Calculated properties

Compound, Space group, Case, Method, Result
AuCu3-type PrPt3(111) surface, -, 4.7 Å film, PBEsol, magnetization M 0.39 Bohr magnetons per atom
monoclinic ordered SnS1.5Se0.5, Cm, -, LDA, calculated Eg (direct) 0.704 eV
W2Se3S, Cm, "sheet, 1 layer", HSE06@PBE, ionization energy 5.29 eV
trigonal ZrTaN2(10-10) surface, P-3m1, 7.8 Å film, PBEsol, surface energy 1.86 J/m^2